Calculated properties

At the HSE06 level, CuGa$_2$O$_6$As [#15] shows a calculated direct band gap of 2.65 eV, a calculated SOC-corrected band gap of 2.64 eV, a density ρ of 3.15 g/cm3 and a signed distance to the hull of all other phases (positive above) of 24 meV atom⁻¹.
According to r2SCAN, Zr$_7$Hf$_2$N$_{10}$ [#166] has a compression modulus of 238 GPa.
According to r2SCAN, SnAlAgS$_4$(100) [#82] has an IP of 6.41 eV.
According to HSE06, Cs3BiS4 [Pnma] has a calculated direct band gap of 2.33 eV and a calculated SOC-corrected band gap of 2.33 eV.
According to r2SCAN, PtMg$_{16}$Ca$_7$F$_{48}$(20$\bar{1}$) [#8] has a surface formation energy of 0.52 J m⁻².
At the r2SCAN level, Magnéli phase V$_5$O$_9$ [#2] shows a site magnetic moment (max.) of 1.29 Bohr magnetons, a magnetization of 0.58 T, a magnitude of the spin polarisation of the Fermi-level density of states of 100 % and a min(E$_{non}$-FM) − E$_{FM}$ of 18 meV per magnetic atom.
According to r2SCAN, lanthanum niobate [#36] has a r2SCAN high-frequency relative permittivity of 5.01.
At the r2SCAN+rVV10 level, NaCuIn2S4 [I-42m] shows a formation enthalpy of -0.81 eV per atom.